Calculations on ordered Pt2Si0.75Ge0.25 (No. 139) with DFT-PBE (remark: doubtful: it includes the strain energy of another functional's geometry) yield an excess enthalpy over a mechanical mixture of I4/mmm Pt2Si and I4/mmm Pt2Ge of 5.963 meV/atom.